Computed values

Crystal & System & Method & Remark & Segregation energy E$_{seg}$ (zero: solute substituting in bulk NiSi, negative: bound) [eV] \\
\hline
Cu substituting for Ni at the (111) twin boundary in MnP-type NiSi & substituting on the most open Ni site, one solute atom per 1.14 nm² & r2SCAN & not checked against measurements & -0.47 \\